Within rev-vdW-DF2 on r2SCAN+rVV10 geometries, the reaction Si-C + H2 → Si-H + H-C of one molecule with one Si-C bond in SiBCN (amorphous, 8 at% H, model formula Si28B24N54C8H10) (a single typical 1.9 Å bond between the attacked Si (bound to 3 N, 1 C) and the leaving C (bound to 2 B, 2 Si, angles to the bond 99°, 107°, 119°)) (remark: the same calculation in r2SCAN+rVV10 missed its lab check on reaction energies; the glass is a bond-switching model; this glass's gap and easiest reactions may be those of defects) is found to have a reaction energy ΔE referenced to the isolated molecule and the bare glass, negative if favorable of 0.62 eV.

Within HSE06+rVV10 on r2SCAN+rVV10 geometries, In adatom on freestanding N-doped divacancy graphene with 4 N atoms substituted at the vacancy edge (remark: not checked against measurements; leaving the opening costs more) is found to have an activation energy for penetration of the sheet from the site where it lands of 1.01 eV.

Within CCSD(T)//PBE0-D3(BJ), the gas-phase reaction RhCp(CO)(N2) → RhCp(CO) + N2 (remark: not checked against measurements; a ground state's spin is unsure) is found to have a reaction enthalpy for bond cleavage at 298 K of 106.0 kJ/mol.

the surface reaction CH3CH(C)NCHCNC(CH2)CH2_ads → CH3CH(C)NCHCNC(CH)CH2_ads + H_ads on single-crystal Ni(111) was studied in rev-vdW-DF2 (remark: not checked against measurements), where its reaction energy E_rxn, non-interacting separate adsorbates equals 0.52 eV.